Calculated properties

1. Nb<sub>4</sub>CrN<sub>5</sub>(0 0 1) surface (I4/m, #87), 6.5 Å slab: r²SCAN+rVV10 specific surface energy 1.87 J/m2
2. SnNi<sub>2</sub>Se<sub>3</sub>(0001) surface (P-3m1, #164), 15.2 Å slab: PBEsol specific surface energy 0.32 J/m2
3. TiMnSb(11-20) surface (P6<sub>3</sub>/mmc, #194), 6.7 Å slab: LDA (remark: doubtful: it includes the strain energy of another functional's geometry) specific surface energy 1.25 J/m2
4. Ru<sub>3</sub>CuAl<sub>2</sub>(11-20) surface (P-3m1, #164), 4.2 Å slab: PBEsol specific surface energy 2.28 J/m2
5. NbRhNi(1 0 0) surface (Amm2, #38), 13.5 Å slab: LDA (remark: doubtful: it includes the strain energy of another functional's geometry) specific surface energy 2.74 J/m2
6. CrMnAl<sub>2</sub>(1 1 0) surface (P4mm, #99), 10.2 Å slab: HSEsol (remark: doubtful: it includes the strain energy of another functional's geometry) specific surface energy 2.17 J/m2
7. FeCo<sub>2</sub>Al<sub>3</sub>(1 0 1) surface (P4/mmm, #123), 10.7 Å slab: PET-OMat-S (machine-learned potential) specific surface energy 2.45 J/m2
8. SrAuAs(11-20) surface (P6<sub>3</sub>/mmc, #194), 11.1 Å slab: PBEsol specific surface energy 0.88 J/m2